DFT results

ordered In0.5Al0.5Sb (P3m1) by PBEsol → maximum phonon frequency at Γ (simulation cell) 303.9 cm-1
VNbCN (R-3m) by PBEsol → atomic volume 9.8 Å³ per atom
gamma-TiCu (P4/nmm), +4.5% [100]/[001] shear strain by TM → calculated band gap 0.00 eV
Ru3GeSi2 (P4/mmm) by r²SCAN → atomic volume 12.8 Å³ per atom
AuBrCl (P21/m) by vdW-DF3-opt2 → atomic volume 26.9 Å³ per atom
SrPt2Al9 (P6/mmm) by PET-OMat-S (machine-learned potential) → wavenumber of the lowest-lying optical phonon at the Brillouin zone centre (negative if imaginary) -64.12 cm-1
tetragonal scheelite LuNbO4 by PBEsol (remark: doubtful) → effective mass of electrons 2.11 mₑ
TiSn2C3 (P63mc) by PBEsol → enthalpy of formation 0.50 eV atom⁻¹
K2HgTe (Fm-3m) by LMBJ → effective mass of electrons 0.44 mₑ
RbMgH2F (P4/mmm) by PBEsol → atomic volume 13.4 Å³ per atom
BaSr5S2Se4 (Cm) by PBEsol → atomic volume 29.5 Å³ per atom
Ga9NAs8 (P31m) by PBEsol (remark: without LO-TO splitting) → highest Γ-point phonon frequency 468 cm-1
SrN2 (C2/c) by HSE06 (remark: without LO-TO splitting) → highest Γ-point phonon frequency 1659 cm-1
InCl2Br (C2/m), +4.5% [010]/[001] shear strain by HISS → calculated minimum direct band gap 5.141 eV
YAgS2 (P2/m) by r²SCAN → atomic volume 23.4 Å³ per atom
ScSnTe (P4/nmm) by PBEsol → wavenumber of the lowest-lying optical phonon at the Brillouin zone centre (negative if imaginary) 40.59 cm-1